Computed values

Rh3Ni3Ru2Al8 (space group P4/mmm), P4/mmm order with 67% unlike pairs / HSE03+SOC (remark: doubtful: it includes the strain energy of another functional's geometry) / energy relative to the P4/mmm order with 50% unlike pairs: 17.19 meV/atom